Calculated properties

tetragonal Ca3Fe2O4Cl2 (space group I4/mmm, No. 139) by DFT (PBEsol) => heat of formation -2.17 eV/atom
Sr3ZrFe2O9 (space group P4/mmm) by SevenNet-l3i5 (machine-learned potential) => single-crystal elastic constant C44 63.76 GPa, Poisson's ratio from the Hill-averaged bulk and shear moduli 0.282, longitudinal acoustic velocity (polycrystalline average) 6.674 km/s, S-wave velocity of the polycrystalline material 3.678 km/s, Debye temperature from elastic wave velocities 518.3 K
NbO (space group Pm-3m), +2.25% shear strain between [001] and [110] by AM05 => calculated band gap Eg 0.00 eV; vs measured: unstrained NbO (NaCl type, Pm-3m): band gap 0 eV (a metal, no gap)
orthorhombic SrCaZnP2 (space group Cmc2_1, No. 36), -1% biaxial strain in the (001) plane by PBEsol0 => calculated band gap Eg 2.18 eV
monoclinic LiFeBr2I2 (space group C2, No. 5), +1.5% biaxial strain in the (001) plane by DFT (PBEsol) => electron band mass 5.11 m₀
trigonal NbMo2SiC4 (space group P3m1, No. 156), P3m1 order with 30% unlike pairs by AM05 => calculated band gap Eg 0.00 eV
monoclinic Ga2S3 (space group Cc, No. 9), +3.6% biaxial strain in the (001) plane by HSE06 hybrid DFT => calculated Eg (direct) 2.938 eV, average in-plane stress (tensile positive) 1.770 GPa; vs measured: unstrained Ga2S3 (Cc): band gap 3.4 eV
rhombohedral In2S3 (space group R-3c, No. 167), +1% uniaxial strain along [11-20], other dimensions held by r2SCAN meta-GGA => hole effective mass mh* harmonically averaged over directions 0.717 m₀, strain energy 0.869 meV/atom, uniaxial normal stress (compression negative) 1.293 GPa